With DFT (r2SCAN), we obtain for Al$_2$Ge$_3$O$_9$ (space group P$\bar{1}$, triclinic) a bulk modulus B$_0$ of 237 GPa. Calculations on a (011)-oriented surface of germanium diselenide (GeSe$_2$) (space group I2$_1$2$_1$2$_1$, orthorhombic) with r²SCAN+rVV10 (remark: may be polar) yield a specific surface energy of 0.35 J/m2.